Calculated properties

[DFT-PBEsol] NaMn3O6 (C2/m, No. 12), (010) surface plane, d_slab = 4.2 Å: IP = 5.15 eV
[r2SCAN+D3(BJ)] Mg3SnSe4 (I-42m, No. 121), (100) surface plane, d_slab = 15.4 Å: IP = 5.48 eV
[DFT-PBEsol] rhenium ditelluride, neutral missing tellurium atom (v_Te) (site 2 of 4) in a sheet, periodic cell with 36 atoms (remark: doubtful): IP = 4.45 eV
[DFT-PBEsol] B4 magnesium sulfide, (11-20) surface plane, d_slab = 18.1 Å: IP = 6.52 eV
[hybrid DFT (HSE06)] MgBeZn2Te4 (P3m1), (11-20) surface, 10.6 Å film: IP = 5.83 eV
[HSE03+SOC] orthorhombic CsO4I, (001) surface plane, d_slab = 7.2 Å: IP = 8.46 eV
[r2SCAN+D3(BJ)] WSTe, molybdenum-for-tungsten substitution (Mo_W) (6-fold site) in a sheet, site fraction 1/12: IP = 5.13 eV
[rMS-RPBEl] Ge (P43212), (100) surface, 8.9 Å film, hydrogen-capped: IP = 4.89 eV
[DFT (r2SCAN)] AlSnO3 (P-31m, No. 162), (10-11) surface plane, d_slab = 10.8 Å: IP = 6.90 eV
[r2SCAN+D3(BJ)] MgY2HfO6 (P2_1/c, No. 14), (010) surface plane, d_slab = 5.7 Å: IP = 5.77 eV
[vdW-DF3-opt2] BeZnS2, thin film exposing the (010) face, ~7 Å thick ({110} of the parent cubic lattice), outermost S replaced by Te: IP = 5.32 eV
[hybrid DFT (HSE06)] Ac2S2Te (P-3m1), (11-20) surface, 9.7 Å film: IP = 4.87 eV
[hybrid DFT (HSE06)] SrCuO6I (P312, No. 149), (11-20) surface plane, d_slab = 5.1 Å: IP = 7.34 eV
[DFT-PBEsol] ordered Hg0.5Zn0.5O (R-3m, No. 166), (11-20) surface plane, d_slab = 9.6 Å: IP = 5.50 eV
[vdW-DF-C09] BaCaZnAs2 (Cmc2_1, No. 36), (110) surface plane, d_slab = 12.5 Å: IP = 2.46 eV
[r2SCAN+D3(BJ)] indium tantalate (C2/m, No. 12), (001) surface plane, d_slab = 19.9 Å: IP = 8.49 eV
[rVV10] Ga2SnI6 (R3, No. 146), 2D sheet, 1L nanosheet: IP = 6.13 eV
[DFT (LDA)] K2PtH4 (P42/mnm), (100) surface, 13.9 Å film: IP = 5.01 eV
[r2SCAN+D3(BJ)] ZrSnS4 (P2_1/m, No. 11), 2D sheet, 2-layer: IP = 6.95 eV
[DFT-PBEsol] TlSe-type InGaTe2 (I4/mcm), (100) surface, 4.1 Å film: IP = 4.96 eV
[hybrid DFT (HSE06)] CsNaPH (P3m1, No. 156), (11-20) surface plane, d_slab = 5.1 Å: IP = 2.27 eV
[DFT (r2SCAN)] Sr2GaNbO6 (I4/m, No. 87), (100) surface plane, d_slab = 8.3 Å: IP = 6.03 eV
[r2SCAN+SOC] BaGeP2 (I-42d, No. 122), (110) surface plane, d_slab = 15.2 Å: IP = 3.96 eV
[PBEsol+D3] InSbSe (Pm, No. 6), 2D sheet, 1L nanosheet (remark: doubtful): IP = 5.19 eV